DFT results

Calculations on SnPbCdO2Cl2 (Cm) with BEEF-vdW yield a highest phonon frequency at q = 0 for the cell used in the calculation of 434.2 cm^-1.

With r2SCAN meta-GGA, we obtain for dhcp palladium (under uniaxial strain of -0.8% in the [11-20] direction) (remark: without LO-TO splitting) a highest optical phonon frequency at Γ of 219 cm^-1.